crystal  symmetry  method  mean hole mass in HSE06 [mₑ]
ordered In0.875Al0.125Sb  F-43m, #216  HSE06 with spin-orbit coupling where it matters, averaged at 300 K, over all directions  0.35